{"compound": "perovskite SrZrO3 with 1 Mg for Sr in 8 formula units", "system": "stress-free, space group Pm, pseudocubic axes a ≤ b ≤ c", "method": "LDA", "remark": "not checked against measurements", "lattice parameter a [Å]": 4.038, "b-axis length [Å]": 4.043, "unit-cell edge length c [Å]": 4.049, "volume per formula unit [Å^3]": 66.08, "average M–X–M angle between connected octahedra [degrees]": 152.2, "max(abs(α − 90°), abs(β − 90°), abs(γ − 90°)) [degrees]": 1.0}
{"compound": "Pca2_1 HfO2 with 12.5 cat.% La filling consecutive cation layers one by one along the a axis and compensating V_O on 3.12% of O sites", "system": "σ = 0, Hf28La4O62 supercell", "method": "r²SCAN", "remark": "not checked against measurements", "lattice parameter a [Å]": 5.299, "b-axis lattice constant [Å]": 5.120, "cell parameter c [Å]": 5.130}
{"compound": "cubic Mo3Al", "space_group": "Pm-3n, cubic", "system": "Cr3Si prototype", "method": "RPBE", "lattice parameter a [Å]": 4.991, "experimental value": "a = 4.95 Å (A15)"}
{"compound": "ZB GaN containing 25% beryllium and 25% silicon (cation basis)", "system": "0 GPa, Ga24Be12Si12N48 quasirandom supercell, single configuration", "method": "r²SCAN", "remark": "not checked against measurements", "lattice parameter a [Å]": 4.290}
{"compound": "cation-codoped polar orthorhombic ZrO2 containing Sr (6.25% of cation sites) and Nb (12.5% of cation sites)", "system": "0 GPa, Zr26Nb4Sr2O64 quasirandom supercell, single configuration", "method": "PBEsol", "remark": "not checked against measurements", "lattice parameter a [Å]": 5.269, "b-axis lattice constant [Å]": 5.061, "cell parameter c [Å]": 5.110}
{"compound": "vacancy-compensated Ba-doped Pca2₁ HfO2, Ba on 6.25% of cation sites and vacancies on 3.12% of O sites", "system": "film orientation (111), +2% biaxial strain, Hf30Ba2O62 simulation cell, one quasi-random structure", "method": "r2SCAN+rVV10", "remark": "not checked against measurements", "lattice parameter a [Å]": 5.280, "b-axis lattice constant [Å]": 5.060, "cell parameter c [Å]": 5.141}
{"compound": "anatase TiO2 co-doped with 1 Sc and 1 P on Ti sites per 16 formula units", "system": "lowest-energy config. found, stress σ = 0, s.g. P1, ideal anatase axes a ≤ b", "method": "r2SCAN+rVV10", "remark": "not checked against measurements", "lattice parameter a [Å]": 3.708, "b-axis length [Å]": 3.832, "unit-cell edge length c [Å]": 9.686, "volume per formula unit [Å^3]": 34.41, "max(abs(α − 90°), abs(β − 90°), abs(γ − 90°)) [degrees]": 0.1}
{"compound": "rock salt GaN with As on 2.08% of the anion sites", "system": "σ = 0, Ga48N47As supercell", "method": "r²SCAN", "remark": "not checked against measurements", "lattice parameter a [Å]": 4.248}
{"compound": "SrHfO3 (perovskite, 8 f.u.) with 1 Bi-for-Sr and 1 Na-for-Sr substitutions", "system": "lowest-energy configuration found, zero stress, space group P1, pseudocubic axes with a ≤ b ≤ c", "method": "PBEsol", "remark": "not checked against measurements; functionals give different space groups", "lattice parameter a [Å]": 4.055, "b-axis length [Å]": 4.062, "unit-cell edge length c [Å]": 4.066, "volume per formula unit [Å^3]": 66.96, "average M–X–M angle between connected octahedra [degrees]": 154.6, "max(abs(α − 90°), abs(β − 90°), abs(γ − 90°)) [degrees]": 0.7}
{"compound": "layered hexagonal (held flat) Al0.75Sc0.25N with Mg on 2.08% of the cation sites and Hf on 2.08% of the cation sites", "system": "stress-free, one quasi-random Al34Sc12HfMgN48 cell", "method": "PBEsol", "remark": "not checked against measurements", "lattice parameter a [Å]": 3.414, "cell parameter c [Å]": 4.264}
{"compound": "zinc blende GaN with Cr on 16.7% of the cation sites", "system": "stress-free, one quasi-random Ga40Cr8N48 cell", "method": "PBEsol", "remark": "not checked against measurements", "lattice parameter a [Å]": 4.495}
{"compound": "layered hexagonal (held flat) ZnO with La on 12.5% of the cation sites and compensating vacancies on 6.25% of the cation sites", "system": "stress-free, one quasi-random Zn39La6O48 cell", "method": "PBEsol", "remark": "not checked against measurements", "lattice parameter a [Å]": 3.449, "cell parameter c [Å]": 4.664}
{"compound": "cation-codoped polar orthorhombic HfO2 containing Ba (3.12% of cation sites) and Mo (3.12% of cation sites)", "system": "0 GPa, Hf30BaMoO64 quasirandom supercell, single configuration", "method": "LDA", "remark": "not checked against measurements", "lattice parameter a [Å]": 5.201, "b-axis lattice constant [Å]": 5.003, "cell parameter c [Å]": 5.024}
{"compound": "rs-ZnO with 8.33 cation% Na and 8.33 cation% In", "system": "0 GPa, Zn40Na4In4O48 quasirandom supercell, single configuration", "method": "PBEsol", "remark": "not checked against measurements", "lattice parameter a [Å]": 4.321}
{"compound": "rock salt ZnS with Ca on 50% of the cation sites", "system": "stress-free, one quasi-random Zn24Ca24S48 cell", "method": "PBEsol", "remark": "not checked against measurements", "lattice parameter a [Å]": 5.409}
{"compound": "layered hexagonal (held flat) AlN with Hf on 6.25% of the cation sites and compensating vacancies on 2.08% of the cation sites", "system": "clamped to the wurtzite phase's (0001) plane at +2% biaxial strain, one quasi-random Al44Hf3N48 cell", "method": "LDA", "remark": "not checked against measurements", "lattice parameter a [Å]": 3.185, "cell parameter c [Å]": 4.326}
{"compound": "Ga-substituted Zn0.67Mg0.33O in the rocksalt structure (cation-site occupancy: 8.33% Ga, 4.17% compensating vacancies)", "system": "0 GPa, Zn26Mg16Ga4O48 quasirandom supercell, single configuration", "method": "LDA", "remark": "not checked against measurements", "lattice parameter a [Å]": 4.187}
{"compound": "layered hexagonal phase of AlN containing zinc at 16.7% and zirconium at 16.7% of the cation sites, constrained to stay flat", "system": "+2% biaxial strain relative to the wurtzite phase's (0001) plane, one Al32Zn8Zr8N48 SQS cell", "method": "LDA", "remark": "not checked against measurements", "lattice parameter a [Å]": 3.264, "cell parameter c [Å]": 4.468}
{"compound": "perovskite SrTiO3 with 6 Nd for Sr and 6 Al for Ti in 8 formula units", "system": "one quasi-random cell, stress-free, space group Amm2, pseudocubic axes a ≤ b ≤ c", "method": "LDA", "remark": "not checked against measurements", "lattice parameter a [Å]": 3.738, "b-axis length [Å]": 3.759, "unit-cell edge length c [Å]": 3.759, "volume per formula unit [Å^3]": 52.83, "average M–X–M angle between connected octahedra [degrees]": 164.3, "max(abs(α − 90°), abs(β − 90°), abs(γ − 90°)) [degrees]": 0.5}
{"compound": "rutile TiO2 with 2 Sc_Ti and 1 V_O per 8-f.u. cell", "system": "most stable candidate in the search, (101) layer of P1 symmetry locked in plane to the MoO2 lattice, rutile prototype axes", "method": "r2SCAN+rVV10", "remark": "not checked against measurements; the film keeps a shear from its dopants' order", "lattice parameter a [Å]": 4.620, "b-axis length [Å]": 4.851, "unit-cell edge length c [Å]": 3.031}
{"compound": "ZB GaN containing 12.5% lithium and 25% silicon (cation basis)", "system": "0 GPa, Ga30Si12Li6N48 quasirandom supercell, single configuration", "method": "r2SCAN+rVV10", "remark": "not checked against measurements", "lattice parameter a [Å]": 4.401}
{"compound": "ZB GaN containing 12.5% beryllium and 12.5% hafnium (cation basis)", "system": "0 GPa, Ga36Be6Hf6N48 quasirandom supercell, single configuration", "method": "r2SCAN+rVV10", "remark": "not checked against measurements", "lattice parameter a [Å]": 4.486}
{"compound": "Ge-substituted Zn0.67Mg0.33O in the rocksalt structure (cation-site occupancy: 4.17% Ge, 4.17% compensating vacancies)", "system": "0 GPa, Zn28Mg16Ge2O48 quasirandom supercell, single configuration", "method": "LDA", "remark": "not checked against measurements", "lattice parameter a [Å]": 4.191}
{"compound": "Na-doped Zn0.67Mg0.33O in the planar-constrained layered hexagonal phase (8.33% cation substitution, compensating vacancies at 4.17% of O sites)", "system": "0 GPa, Zn28Mg16Na4O46 quasirandom supercell, single configuration", "method": "LDA", "remark": "not checked against measurements", "lattice parameter a [Å]": 3.442, "cell parameter c [Å]": 4.299}